formula & system & theory & remark & result \\
\hline
amorphous InGaZnO4 & Zn atom (neighbours O at 1.98, 2.03, 2.07, 2.13 and 2.25 Å; nearest metal Ga at 3.02 Å; 2.31 Å from the defect) at interstitial H (charge 0; as H on metal; nearest metals Zn at 1.8 Å, Zn at 2.3 Å, In at 3.2 Å, Ga at 3.2 Å and In at 3.3 Å) & LAK on r2SCAN geometries & a learned potential made the glass; the structure isn't a minimum in HSE06; this form is never the stable one in HSE06 & spin-up minus spin-down s-electron count in the atomic PAW sphere -0.003 electrons; p-projected spin density integrated over the atomic PAW sphere 0.000 electrons; local d spin magnetization in the PAW sphere 0.012 electrons \\
amorphous multicomponent oxide with In, Ga and Zn cations in a mole ratio of 4:1:1 & In atom (neighbours O at 2.07, 2.12, 2.21, 2.21, 2.25 and 2.37 Å; nearest metal Ga at 3.08 Å; 3.73 Å from the defect) at an O vacancy holding one H (charge 0; as H on metal; the missing O was bonded to 2 In, 1 Ga and 1 Zn; nearest metals Zn at 2.0 Å, In at 2.3 Å, In at 2.3 Å, Ga at 2.3 Å and Ga at 3.3 Å) & LAK on r2SCAN geometries & a learned potential made the glass; it may ionize in a larger cell; this form is never the stable one in HSE06 & spin-up minus spin-down s-electron count in the atomic PAW sphere 0.002 electrons; p-projected spin density integrated over the atomic PAW sphere 0.000 electrons; local d spin magnetization in the PAW sphere 0.000 electrons \\
amorphous gallium-zinc oxide (2:1 Ga:Zn) & O atom (neighbours Ga at 1.83 Å (which has 3 O), Ga at 1.86 Å (4 O), Zn at 2.07 Å (4 O); 2.69 Å from the defect) at an O vacancy (charge +1; the missing O was bonded to 3 Ga; nearest metals Ga at 1.6 Å, Ga at 1.9 Å, Ga at 2.2 Å, Zn at 3.4 Å and Ga at 3.5 Å) & DFT (r2SCAN) & a learned potential made the glass; this form is never the stable one in HSE06 & spin-up minus spin-down s-electron count in the atomic PAW sphere 0.005 electrons; p-projected spin density integrated over the atomic PAW sphere 0.077 electrons \\
amorphous gallium-zinc oxide (1:5 Ga:Zn) & Zn atom (neighbours O at 1.91, 1.95 and 1.95 Å; nearest metal Zn at 2.77 Å; 3.96 Å from the defect) at an O vacancy holding one H (charge 0; as H on metal; the missing O was bonded to 4 Zn; nearest metals Zn at 1.8 Å, Zn at 1.8 Å, Zn at 2.2 Å, Zn at 2.7 Å and Zn at 3.3 Å) & LAK on r2SCAN geometries & a learned potential made the glass; it may ionize in a larger cell; this form is never the stable one in HSE06 & spin-up minus spin-down s-electron count in the atomic PAW sphere 0.041 electrons; p-projected spin density integrated over the atomic PAW sphere 0.050 electrons; local d spin magnetization in the PAW sphere 0.011 electrons \\
amorphous multicomponent oxide with In, Ga and Zn cations in a mole ratio of 2:1:3 & In atom (neighbours O at 2.11, 2.19, 2.22, 2.23, 2.24 and 2.35 Å; nearest metal Ga at 3.00 Å; 6.24 Å from the defect) at an O vacancy holding one H (charge 0; as H on metal; the missing O was bonded to 3 In and 1 Zn; nearest metals In at 2.0 Å, In at 2.1 Å, Zn at 2.4 Å, Zn at 3.2 Å and Zn at 3.2 Å) & LAK on r2SCAN geometries & a learned potential made the glass; it may ionize in a larger cell; this form is never the stable one in HSE06 & spin-up minus spin-down s-electron count in the atomic PAW sphere 0.002 electrons; p-projected spin density integrated over the atomic PAW sphere -0.001 electrons; local d spin magnetization in the PAW sphere 0.000 electrons \\
amorphous Ga2O3 & Ga atom (neighbours O at 1.82, 1.83, 1.89 and 1.93 Å; nearest metal Ga at 3.08 Å; 2.25 Å from the defect) at interstitial H (charge 0; as H on metal; nearest metals Ga at 1.8 Å, Ga at 2.2 Å, Ga at 2.6 Å, Ga at 2.8 Å and Ga at 3.4 Å) & LAK on r2SCAN geometries & a learned potential made the glass; this form is never the stable one in HSE06 & spin-up minus spin-down s-electron count in the atomic PAW sphere -0.006 electrons; p-projected spin density integrated over the atomic PAW sphere -0.009 electrons; local d spin magnetization in the PAW sphere 0.000 electrons \\
amorphous multicomponent oxide with In, Ga and Zn cations in a mole ratio of 3:2:1 & In atom (neighbours O at 2.12, 2.14, 2.15 and 2.19 Å; nearest metal Zn at 3.10 Å; 2.06 Å from the defect) with the most spin in its sphere at an O vacancy (charge +1; the missing O was bonded to 3 In; nearest metals In at 2.1 Å, In at 2.2 Å, In at 2.3 Å, Ga at 3.0 Å and Ga at 3.4 Å) & LAK on r2SCAN geometries & a learned potential made the glass; it may ionize in a larger cell; this form is never the stable one in HSE06 & spin-up minus spin-down s-electron count in the atomic PAW sphere 0.085 electrons; p-projected spin density integrated over the atomic PAW sphere 0.066 electrons; local d spin magnetization in the PAW sphere 0.007 electrons \\
amorphous gallium-zinc oxide (1:1 Ga:Zn) & Ga atom (neighbours O at 1.83, 1.84, 1.85 and 1.89 Å; nearest metal Zn at 2.98 Å; 4.67 Å from the defect) at an O vacancy (charge +1; the missing O was bonded to 1 Ga and 2 Zn; nearest metals Ga at 1.7 Å, Zn at 2.0 Å, Zn at 2.1 Å, Zn at 2.9 Å and Zn at 3.8 Å) & HSE06 on r2SCAN geometries & a learned potential made the glass; this form is never the stable one in HSE06 & spin-up minus spin-down s-electron count in the atomic PAW sphere 0.002 electrons; p-projected spin density integrated over the atomic PAW sphere 0.002 electrons; local d spin magnetization in the PAW sphere 0.001 electrons \\
amorphous In-Ga-Zn oxide (In:Ga:Zn = 2:3:1) & In atom (neighbours O at 2.11, 2.11, 2.14, 2.17 and 2.19 Å; nearest metal Zn at 2.88 Å; 4.65 Å from the defect) at an O vacancy (charge +1; the missing O was bonded to 2 In and 1 Ga; nearest metals In at 2.3 Å, In at 2.4 Å, Ga at 2.9 Å, In at 3.0 Å and Zn at 3.4 Å) & LAK on r2SCAN geometries & a learned potential made the glass; it may ionize in a larger cell; this form is never the stable one in HSE06 & spin-up minus spin-down s-electron count in the atomic PAW sphere 0.007 electrons; p-projected spin density integrated over the atomic PAW sphere -0.001 electrons; local d spin magnetization in the PAW sphere 0.000 electrons \\
amorphous multicomponent oxide with In, Ga and Zn cations in a mole ratio of 5:1:6 & H atom (neighbours Ga at 1.65 Å (which has 3 O), In at 1.88 Å (4 O); nearest O at 2.72 and 2.77 Å) at an O vacancy holding two H (charge +1; as two H on metals; the missing O was bonded to 2 In and 1 Ga; nearest metals Ga at 1.7 Å, In at 2.1 Å, Zn at 3.1 Å, In at 3.3 Å and Zn at 3.3 Å) & LAK on r2SCAN geometries & a learned potential made the glass; the structure isn't a minimum in HSE06; this form is never the stable one in HSE06 & spin-up minus spin-down s-electron count in the atomic PAW sphere 0.000 electrons \\
amorphous indium-zinc oxide (1:5 In:Zn) & Zn atom (neighbours O at 1.95, 1.98, 2.01 and 2.26 Å; nearest metal Zn at 2.83 Å; 2.08 Å from the defect) at an O vacancy (charge +1; the missing O was bonded to 2 In and 2 Zn; nearest metals In at 2.0 Å, Zn at 2.1 Å, In at 2.5 Å, Zn at 2.6 Å and Zn at 3.4 Å) & HSE06 on r2SCAN geometries & a learned potential made the glass; it may ionize in a larger cell; this form is never the stable one in HSE06 & spin-up minus spin-down s-electron count in the atomic PAW sphere 0.004 electrons; p-projected spin density integrated over the atomic PAW sphere 0.003 electrons; local d spin magnetization in the PAW sphere 0.003 electrons \\
amorphous multicomponent oxide with In, Ga and Zn cations in a mole ratio of 1:3:2 & Zn atom (neighbours O at 1.93, 2.02, 2.03 and 2.32 Å; H at 1.82 Å; nearest metal Ga at 2.96 Å; 1.82 Å from the defect) at an O vacancy holding one H (charge 0; as H on metal; the missing O was bonded to 1 In, 1 Ga and 1 Zn; nearest metals Zn at 1.8 Å, Ga at 1.8 Å, In at 2.5 Å, Ga at 3.1 Å and Zn at 3.2 Å) & LAK on r2SCAN geometries & a learned potential made the glass; this form is never the stable one in HSE06 & spin-up minus spin-down s-electron count in the atomic PAW sphere 0.007 electrons; p-projected spin density integrated over the atomic PAW sphere 0.007 electrons; local d spin magnetization in the PAW sphere 0.006 electrons \\
amorphous multicomponent oxide with In, Ga and Zn cations in a mole ratio of 1:1:2 & In atom (neighbours O at 2.05, 2.09, 2.11, 2.14 and 2.18 Å; nearest metal Zn at 3.03 Å; 4.65 Å from the defect) at an O vacancy (charge +1; the missing O was bonded to 1 In and 2 Ga; nearest metals Ga at 1.8 Å, Ga at 1.8 Å, In at 2.3 Å, Zn at 3.1 Å and Ga at 3.4 Å) & LAK on r2SCAN geometries & a learned potential made the glass; this form is never the stable one in HSE06 & spin-up minus spin-down s-electron count in the atomic PAW sphere 0.002 electrons; p-projected spin density integrated over the atomic PAW sphere 0.003 electrons; local d spin magnetization in the PAW sphere 0.002 electrons \\
amorphous Ga-Zn oxide (Ga:Zn = 5:1) & Ga atom (neighbours O at 1.87, 1.94, 2.02 and 2.04 Å; H at 1.68 Å; nearest metal Ga at 3.02 Å; 1.68 Å from the defect) at an O vacancy holding one H (charge 0; as H on metal; the missing O was bonded to 3 Ga; nearest metals Ga at 1.5 Å, Ga at 1.8 Å, Ga at 2.1 Å, Ga at 3.2 Å and Ga at 3.7 Å) & HSE06 on r2SCAN geometries & a learned potential made the glass; this form is never the stable one in HSE06 & spin-up minus spin-down s-electron count in the atomic PAW sphere 0.023 electrons; p-projected spin density integrated over the atomic PAW sphere 0.035 electrons; local d spin magnetization in the PAW sphere 0.008 electrons \\
amorphous multicomponent oxide with In, Ga and Zn cations in a mole ratio of 2:1:1 & In atom (neighbours O at 2.06, 2.08, 2.15 and 2.15 Å; nearest metal Ga at 2.97 Å; 2.15 Å from the defect) at an O vacancy (charge +1; the missing O was bonded to 1 In, 2 Ga and 1 Zn; nearest metals Ga at 1.8 Å, Ga at 1.9 Å, In at 2.2 Å, Zn at 2.2 Å and In at 3.7 Å) & LAK on r2SCAN geometries & a learned potential made the glass; this form is never the stable one in HSE06 & spin-up minus spin-down s-electron count in the atomic PAW sphere 0.022 electrons; p-projected spin density integrated over the atomic PAW sphere 0.019 electrons; local d spin magnetization in the PAW sphere 0.009 electrons \\
amorphous multicomponent oxide with In, Ga and Zn cations in a mole ratio of 1:1:4 & O atom (neighbours Zn at 1.89 Å (which has 3 O), Zn at 1.99 Å (4 O), In at 2.22 Å (4 O), In at 2.35 Å (6 O); 2.11 Å from the defect) at an O vacancy holding one H (charge 0; as H on metal; the missing O was bonded to 2 In and 2 Zn; nearest metals In at 1.9 Å, In at 2.2 Å, Zn at 2.3 Å, Zn at 2.5 Å and In at 3.5 Å) & DFT (r2SCAN) & a learned potential made the glass; it may ionize in a larger cell; this form is never the stable one in HSE06 & spin-up minus spin-down s-electron count in the atomic PAW sphere 0.005 electrons; p-projected spin density integrated over the atomic PAW sphere 0.062 electrons \\